one Mg adatom on unpassivated Si(100) with buckled Si–Si dimers in a p(2×2) arrangement, unreacted adsorbed state / rev-vdW-DF2 (remark: the same calculation in r2SCAN+rVV10 missed its lab check; may include a change of the surface itself) / binding energy relative to the free atom (positive = bound) 1.69 eV
Sn adatom on single-layer 1T-PtSe2, unreacted adsorbed state / PBEsol (remark: the same calculation in r2SCAN+rVV10 missed its lab check; the program warned about an electronic state) / binding energy relative to the free atom (positive = bound) 1.98 eV